Li$_{2}$CdSiS$_{4}$ (I-4) by r2SCAN => computed minimum vertical band gap 3.909 eV [lab value: Li2CdSiS4 (orthorhombic, Pmn21): band gap 3.76 eV]
zinc(II) selenide (P4/nmm), biaxially strained by +3% in the (001) plane by PET-MAD-S 1.6+D3(BJ) (machine-learned potential) => frequency of the lowest Γ-point optical mode (negative values denote imaginary frequencies) 74.09 cm^-1
LuYTa$_{2}$O$_{8}$ (C2) by MACE-MPA-0 (machine-learned potential) (remark: without LO-TO splitting) => highest phonon wavenumber at q = 0 (without LO–TO splitting) 789 cm^-1
CePdSn (F-43m) by MACE-MPA-0 (machine-learned potential) => frequency of the lowest Γ-point optical mode (negative values denote imaginary frequencies) 93.01 cm^-1